Simulation summary

r2SCAN with HSE06 band edges gives the amorphous Al$_{2}$O$_{3}$–Fe$_{3}$Zr interface (remark: a learned potential made the glass; doubtful) a Schottky barrier Φ$_{p}$ of 4.544 eV.
r2SCAN+rVV10 gives Pm$\bar{3}$m Fe$_{4}$N(111) on Pbcn Mo$_{2}$C(010) an ideal work of separation (W$_{sep}$) of 4.91 J/m^2, a shortest interfacial contact distance of 1.96 angstrom and a contact potential difference V$_{CPD}$ of 0.40 eV.
r2SCAN+rVV10 with HSE06 band edges gives a P6$_{3}$/mmc Ti$_{3}$SiC$_{2}$(0001)/P$\bar{3}$m1 La$_{2}$O$_{3}$(0001) Schottky contact (remark: this method failed a lab check: a barrier's change between two metals on one substrate) a Schottky barrier Φ$_{n}$ of 0.74 eV and a Schottky barrier Φ$_{p}$ of 4.54 eV.
DFT (r2SCAN) predicts that a Ru$_{2}$B$_{3}$/GaAs(100) Schottky junction has an interface energy per unit area of 1.49 J/m^2.
r2SCAN with hybrid band edges gives amorphous LaScO3 on Si (remark: a learned potential made the glass; this method failed its lab check) a conduction-band offset ΔE$_{c}$ (LaScO$_{3}$ minus Si) of 1.762 eV and a valence-band offset ΔE$_{v}$ (barrier for holes from Si into LaScO$_{3}$) of 2.578 eV. As measured, the interface of Si with LaScO3 has a valence band offset of 2.5 eV (in size, film, internal photoemission). As measured, the interface of Si with LaScO3 (amorphous) has a conduction band offset of 2 eV (LaScO3's edge is the higher, film, internal photoemission and photoconductivity).
r2SCAN+rVV10 gives I$\bar{4}$2d AgInTe$_{2}$(001) on I4/m Ga$_{2}$Te$_{5}$(101) an ideal work of separation (W$_{sep}$) of 0.55 J/m^2, a shortest interfacial contact distance of 2.60 angstrom and a dipole-induced potential shift at the interface of 0.51 eV.
r2SCAN with HSE06 band edges predicts that the amorphous Al$_{2}$O$_{3}$–crystalline IrRe interface, with 4.5 interfacial O atoms per nm² (remark: a learned potential made the glass; doubtful) has a Schottky barrier Φ$_{p}$ of 2.868 eV.
r2SCAN with HSE06 band edges predicts that YSb on ZnO(0001) (remark: this method failed its lab check) has a Schottky barrier Φ$_{n}$ of -1.47 eV and a Schottky barrier Φ$_{p}$ of 3.97 eV.
DFT (r2SCAN) predicts that TiSi on Si(110), with segregated Al has an interface energy per unit area of 1.28 J/m^2.
r2SCAN+rVV10 with HSE06 band edges gives a film of P4$_{3}$2$_{1}$2 SiO$_{2}$(101) on Pnma CaSnO$_{3}$(001) a ΔE$_{v}$ (SiO$_{2}$ relative to CaSnO$_{3}$) of -0.37 eV and a ΔE$_{c}$ (SiO$_{2}$ relative to CaSnO$_{3}$) of 3.02 eV.
a dielectric-dependent hybrid with spin–orbit coupling predicts that SrHfO3/Y0.5Bi0.5Sc0.25In0.75O3 on PbHf0.75Ti0.25O3(001) (remark: this method failed a lab check: barrier for electrons) has a ΔE$_{c}$ (Y$_{0.5}$Bi$_{0.5}$Sc$_{0.25}$In$_{0.75}$O$_{3}$ relative to SrHfO$_{3}$) of -0.975 eV.
r2SCAN+rVV10 predicts that bilayer h-BN has a perpendicular interlayer spring constant per unit area (k$_{⊥}$) of 100.8 GPa/nm, a tangential stiffness of 15.9 GPa/nm and a vertical gap between the layers' outermost atomic centres of 3.301 angstrom.